DFT results

| Compound | Symmetry | Method | Result |
|---|---|---|---|
| Y6Si2AsTe3 | C2/m | r²SCAN+rVV10 | Fermi-level density of states 0.20 per eV per atom |
| Cr$_4$MgAgSe$_8$ | No. 216 | DFT-r2SCAN | Fermi-level density of states 0.40 per eV per atom |
| InSbS3 | Pnma | r²SCAN+rVV10 | electron band mass 0.45 mₑ |
| CrV$_3$P$_6$O$_{24}$ | No. 146 | r²SCAN+U | ratio of bulk modulus to shear modulus 1.36; longitudinal sound velocity 6.45 km s⁻¹; shear wave velocity 3.93 km s⁻¹; v$_m$ 4.34 km s⁻¹; Θ$_D$ 556 K; κ$_{ph}$,min 1.5 W/(m·K) |
| Ti$_2$PaNa$_3$Te$_6$ | No. 12 | r²SCAN+rVV10 | mean net atomic charge of Na from Bader analysis 0.85 e; mean net atomic charge of Pa from Bader analysis 1.86 e; mean net atomic charge of Ti from Bader analysis 1.36 e; mean net atomic charge of Te from Bader analysis -1.19 e |
| C$_9$H$_{17}$B$_9$FeO$_2$ | No. 2 | r²SCAN + SOC | valence-band spin splitting Δ$_v$ 0.00 meV; k-linear spin-splitting coefficient of the valence band 0.00 eV Å; energy separation of the spin-split conduction bands 0.00 meV; SOC-induced spin-splitting parameter α (conduction band) 0.00 eV Å |
| ZnRh$_4$B$_3$ | No. 47 | DFT-r2SCAN | mean ε2 over 800–2500 nm (interband only, no Drude term) 27 |
| K2La2SnS6 | C2/m | r²SCAN+rVV10 | magnitude of C$_Q$(La) 39.7 MHz; highest NQR transition frequency for La 8.47 MHz; principal EFG component V$_{zz}$ at the Sn site -5.23 ×10²¹ V/m²; (V$_{xx}$ − V$_{yy}$)/V$_{zz}$ at the Sn site 0.21 |